{"compound": "glassy 16.3Bi2O3–8.1TiO2–75.6TeO2 (mol%)", "method": "r²SCAN+rVV10", "remark": "a learned potential made the glass", "Cahill minimum lattice thermal conductivity at 300 K [W m⁻¹ K⁻¹]": 0.52, "Cahill-Pohl minimum thermal conductivity at high temperature [W m⁻¹ K⁻¹]": 0.53, "longitudinal elastic wave speed [km s⁻¹]": 2.92, "shear sound velocity [km s⁻¹]": 1.61}
{"compound": "glassy As13Se56Te31", "method": "r²SCAN+rVV10", "remark": "a learned potential made the glass", "density ρ [g/cc]": 4.83}